- Er3NiAl3Ge2 (space group P-62m): r²SCAN vibrational free energy at 50 K 32 meV/atom, vibrational free energy at 100 K 29 meV/atom, vibrational free energy at 200 K 11 meV/atom, vibrational free energy at 298 K -18 meV/atom, vibrational free energy at 600 K -148 meV/atom, vibrational free energy at 1000 K -381 meV/atom
- Pd₄Ti₂HfSb₄ (space group I4̄2m, tetragonal), 600 K: r²SCAN percentage ratio of third-order to harmonic forces under classical thermal sampling 23, percentage of the inverse lifetime of heat-carrying phonons due to four-phonon collisions 7, percentage of lattice thermal conductivity from wave-like tunnelling 3
- NiZn₂SeO₆ (space group C2/c, monoclinic): r2SCAN+U and HSE06 band center of the strongest IR absorption 438 cm^-1, IR intensity of the most intense mode 1132 km/mol, total IR intensity 5787 km/mol, max. polar LO freq. 755 cm^-1
- Er₂CuS₂O₁₄Te₂ (space group P1̄, triclinic): r2SCAN and HSE06 band center of the strongest IR absorption 1187 cm^-1, IR intensity of the most intense mode 2358 km/mol, total IR intensity 14463 km/mol, max. polar LO freq. 1252 cm^-1
- ZrIn₃Y₃Se₈ (space group R3̄m, rhombohedral): r2SCAN+SOC (remark: The undoped crystal's own electrons and holes change the coefficient by 10 μV/K or more up to 10¹⁸ per cm³ at 300 K, up to 10¹⁹ at 600 K and up to 10¹⁹ at 900 K, and the second set's often at heavier doping and lower temperature too. Those values hang on the gap, and on giving electrons and holes the same relaxation time. r2SCAN usually makes a gap too narrow. HSE06 gives these bands a gap of 0.48 eV) undoped Seebeck coefficient at 300 K 180 μV K⁻¹, undoped Seebeck coefficient at 600 K 117 μV K⁻¹, undoped Seebeck coefficient at 900 K 99 μV K⁻¹
- NdNiSn (space group Pnma): r²SCAN unscreened plasma frequency 2.8 eV, r.m.s. band velocity at the Fermi level 0.29 ×10⁶ m/s, density of states at the Fermi level for both spins 0.82 per eV per atom, Eliashberg coupling constant λ 0.53, transport electron-phonon coupling constant 0.55, phonon energy at 50% of the integrated transport EPC strength λ_tr 11 meV
- Ca3Ag2F8 (space group P2/m): r²SCAN electron polaron coupling constant α 5.69, α_h 21.2, average LO phonon energy 41 meV
- ordered BaTe₀.₈Se₀.₂ (space group Immm, orthorhombic): r2SCAN+rVV10 Se a-axis RMS displacement at 298 K 0.110 Å, rms vibrational amplitude of Se in the b direction at 298 K 0.128 Å, rms displacement of Se along c at 298 K 0.113 Å
- tetragonal CoMg₂H₅: r2SCAN+SOC (remark: The undoped crystal's own electrons and holes change the coefficient by 10 μV/K or more up to 10¹⁹ per cm³ at 600 K and up to 10²⁰ at 900 K, and the second set's often at heavier doping and lower temperature too. Those values, of which some even have their sign reversed, hang on the gap, and on giving electrons and holes the same relaxation time. r2SCAN usually makes a gap too narrow. HSE06 gives these bands a gap of 1.32 eV) intrinsic Seebeck coefficient along the a axis at 300 K -355 μV K⁻¹, intrinsic Seebeck coefficient along the a axis at 600 K -181 μV K⁻¹, intrinsic Seebeck coefficient along the a axis at 900 K -133 μV K⁻¹, S_c (undoped, 300 K) -451 μV K⁻¹, S_c (undoped, 600 K) -264 μV K⁻¹, S_c (undoped, 900 K) -210 μV K⁻¹
- C8H10CdK2N2 (space group C2/c), holes: r2SCAN+SOC thermoelectric power at 900 K and a carrier density of 1e+18 cm⁻³ 743 μV K⁻¹, thermoelectric power at 900 K and a carrier density of 1e+19 cm⁻³ 544 μV K⁻¹, thermoelectric power at 900 K and a carrier density of 1e+20 cm⁻³ 346 μV K⁻¹, thermoelectric power at 900 K and a carrier density of 1e+21 cm⁻³ 147 μV K⁻¹
- Rh₂CaO₄ (space group Pnma, orthorhombic): r²SCAN (remark: without LO-TO splitting) highest phonon wavenumber at q = 0 (without LO–TO splitting) 662 cm^-1
- wurtzite MgTe, positive charge carriers (holes): HSE06+SOC thermoelectric power at 300 K and a carrier density of 1e+18 cm⁻³ 547 μV K⁻¹, thermoelectric power at 300 K and a carrier density of 1e+19 cm⁻³ 350 μV K⁻¹, thermoelectric power at 300 K and a carrier density of 1e+20 cm⁻³ 165 μV K⁻¹, thermoelectric power at 300 K and a carrier density of 1e+21 cm⁻³ 46 μV K⁻¹
- In₂AgSbTe₂ (space group Cmc2₁, orthorhombic), 300 K: r2SCAN+rVV10 median phonon MFP for thermal transport 70 nm, κ-weighted median phonon speed 1.3 km/s, median τ_ph (heat carriers) 46 ps
- BiBaO₂I (space group Cmcm, orthorhombic), positive charge carriers (holes): r2SCAN+SOC thermoelectric power at 600 K and a carrier density of 1e+18 cm⁻³ 726 μV K⁻¹, thermoelectric power at 600 K and a carrier density of 1e+19 cm⁻³ 528 μV K⁻¹, thermoelectric power at 600 K and a carrier density of 1e+20 cm⁻³ 330 μV K⁻¹, thermoelectric power at 600 K and a carrier density of 1e+21 cm⁻³ 143 μV K⁻¹
- V₂La₃N₆ (space group I4/mmm, tetragonal): r²SCAN phonon energy at which the cumulative resistivity at 77 K reaches 50% of its total 16 meV
- Al₂ZnSe₃S (space group P1, triclinic), 300 K: r²SCAN κ_L ∥ a (within one 100 nm grain) 4.2 W/(m K), grain-interior phonon thermal conductivity parallel to b at 100 nm grain size 4.2 W/(m K), phonon thermal conductivity in the c direction inside one 100 nm grain 4.8 W/(m K)
- SrBaOTe (space group P4/nmm, tetragonal), CB electrons: HSE06+SOC thermoelectric power at 300 K and a carrier density of 1e+18 cm⁻³ -385 μV K⁻¹, thermoelectric power at 300 K and a carrier density of 1e+19 cm⁻³ -196 μV K⁻¹, thermoelectric power at 300 K and a carrier density of 1e+20 cm⁻³ -62 μV K⁻¹
- AuSeO₃ (space group P1̄, triclinic), CB electrons: r2SCAN+SOC (remark: The undoped crystal's own electrons and holes change the coefficient by 10 μV/K or more up to 10¹⁸ per cm³ at 900 K, and the second set's often at heavier doping and lower temperature too. Those values hang on the gap, and on giving electrons and holes the same relaxation time. r2SCAN usually makes a gap too narrow. HSE06 gives these bands a gap of 2.17 eV) thermoelectric power at 300 K and a carrier density of 1e+18 cm⁻³ -664 μV K⁻¹, thermoelectric power at 300 K and a carrier density of 1e+19 cm⁻³ -467 μV K⁻¹, thermoelectric power at 300 K and a carrier density of 1e+20 cm⁻³ -276 μV K⁻¹, thermoelectric power at 300 K and a carrier density of 1e+21 cm⁻³ -125 μV K⁻¹
- CsIO3 (space group Pmn21): r²SCAN high-frequency relative permittivity 3.19, lattice contribution to the permittivity ε_latt 3.29, real part of the refractive index 1.79, birefringence δ 0.076, normal-incidence reflectance below the band gap 0.080, optical polarizability 10.4 Å³ per formula unit
- La5InS8 (space group I-4): r²SCAN La RMS displacement per axis at 0 K 0.037 Å, In RMS displacement per axis at 0 K 0.049 Å, S RMS displacement per axis at 0 K 0.055 Å
- SrN (space group C2/m): r2SCAN and HSE06 band center of the strongest IR absorption 276 cm^-1, IR intensity of the most intense mode 464 km/mol, total IR intensity 1230 km/mol, max. polar LO freq. 450 cm^-1
- La2Ni5C3 (space group P4/mbm), holes: r2SCAN+SOC (remark: The undoped crystal's own electrons and holes change the coefficient by 10 μV/K or more up to 10²¹ per cm³ at 300 K, up to 10²¹ at 600 K and up to 10²¹ at 900 K, and the second set's often at heavier doping and lower temperature too. Those values hang on the overlap, and on giving electrons and holes the same relaxation time. r2SCAN can close a real gap) thermoelectric power at 300 K and a carrier density of 1e+18 cm⁻³ 45 μV K⁻¹, thermoelectric power at 300 K and a carrier density of 1e+19 cm⁻³ 46 μV K⁻¹, thermoelectric power at 300 K and a carrier density of 1e+20 cm⁻³ 52 μV K⁻¹, thermoelectric power at 300 K and a carrier density of 1e+21 cm⁻³ 68 μV K⁻¹
- Ag2InGaSe4 (space group I-4), holes: r2SCAN+SOC (remark: The undoped crystal's own electrons and holes change the coefficient by 10 μV/K or more up to 10¹⁸ per cm³ at 600 K and up to 10¹⁹ at 900 K, and the second set's often at heavier doping and lower temperature too. Those values, of which some even have their sign reversed, hang on the gap, and on giving electrons and holes the same relaxation time. r2SCAN usually makes a gap too narrow. HSE06 gives these bands a gap of 1.15 eV) peak τ-scaled power factor σS²/τ at 300 K under the constraint abs(S) ≥ 100 μV K⁻¹ 8.3 ×10¹⁰ W/(m K² s)
- Hf₃Si₂ (space group P4/mbm, tetragonal), 600 K: r²SCAN (remark: metallic, and in good metals electrons carry most of the heat; by r2SCAN, their part is 21 W/(m K) at 300 K; the lattice part leaves out scattering by electrons, so may be too high) κ_ph 15 W/(m K), lattice contribution to thermal conductivity in the isotopically pure limit 16 W/(m K), κ_L at 100 nm grain size 8.9 W/(m K), lattice component of thermal diffusivity 6.9 mm²/s, constant-volume volumetric heat capacity ρc_v 2.25 MJ/(m³ K), heat-capacity-weighted anharmonic phonon linewidth as a percentage of frequency 0.51